First-principles data

* gaseous InCl3(NCMe), name: (acetonitrile)trichloroindium: binary-encounter-Bethe (BEB) theory on G0W0 levels//ωB97X-D3(BJ) (remark: not checked against measurements) total electron-impact ionization cross section Q_ion(12 eV) 0.586 Å², total electron-impact ionization cross section Q_ion(15 eV) 3.33 Å², total electron-impact ionization cross section Q_ion(20 eV) 7.92 Å², total electron-impact ionization cross section Q_ion(30 eV) 14.3 Å², total electron-impact ionization cross section Q_ion(50 eV) 19.6 Å², total electron-impact ionization cross section Q_ion(70 eV) 20.6 Å²
* gaseous GeF4(PMe3), name: tetrafluoro(trimethylphosphine)germanium: binary-encounter-Bethe (BEB) theory on G0W0 levels//ωB97X-D3(BJ) (remark: not checked against measurements) total electron-impact ionization cross section Q_ion(12 eV) 0.113 Å², total electron-impact ionization cross section Q_ion(15 eV) 0.793 Å², total electron-impact ionization cross section Q_ion(20 eV) 4.53 Å², total electron-impact ionization cross section Q_ion(30 eV) 11.0 Å², total electron-impact ionization cross section Q_ion(50 eV) 17.1 Å², total electron-impact ionization cross section Q_ion(70 eV) 19.0 Å²